Simulation summary

## Li6NI3 (No. 164)
PBEsol+D3(BJ) results
volume: 18.3 Å³ per atom

## Sr2ZrFeO6 (No. 225)
PET-OMat-S (machine-learned potential) results
lowest ω_opt(Γ) (< 0 if imaginary): -124.5 cm-1

## Ga2NSb (No. 26), at 4 GPa
DFT-HSE06 results
volume: 17.9 Å³ per atom

## LaY3Rh4 (No. 8)
DFT-PBEsol results
density of states within about 0.4 eV of the Fermi energy: 0.454 states/eV per atom
VRH shear modulus G: 27.78 GPa
Young's modulus (Voigt–Reuss–Hill average): 76.20 GPa
maximum phonon frequency at Γ (simulation cell): 173.4 cm-1
energy relative to the composition-weighted average of LaRh and YRh in their Cmcm forms: 5.197 meV per atom
Poisson's ratio (Voigt–Reuss–Hill average): 0.372

## Mg5Gd (P2/m)
DFT-PBEsol results
cell length a: 4.662 Å
unit-cell parameter b: 4.783 Å
unit-cell parameter c: 6.928 Å
calculated density: 3.180 g cm⁻³
mean distance to the closest neighbouring atom: 3.134 Å
average distance between Gd and its 12 nearest neighbours: 3.280 Å

## tantalum monoarsenide (No. 109), +0.5% uniaxial strain along [001]
HISS results
calculated band gap: 0.00 eV

## Nb3Mo (No. 225)
DFT-r2SCAN results
calculated density: 9.006 g cm⁻³
mean distance to the closest neighbouring atom: 2.820 Å
cell length a: 6.513 Å
average nearest-neighbor distance at the 8-coordinate Mo site: 2.820 Å

## Zn2GaAl3O8 (No. 166)
PET-MAD-S 1.6 (machine-learned potential) results
elastic stiffness coefficient c44: 86.68 GPa
Poisson's ratio (Voigt–Reuss–Hill average): 0.279
longitudinal sound velocity v_l (polycrystalline): 8.050 km s⁻¹
shear sound speed (polycrystalline): 4.460 km s⁻¹
Debye temperature from elastic constants: 694.8 K